First-principles data

Calculations on P-6m2 WC(10-10) on P21/c LaVO4(011) with r²SCAN+rVV10 (remark: this method failed a lab check: work of separation) yield a work of separation per unit area of 0.62 J/m2.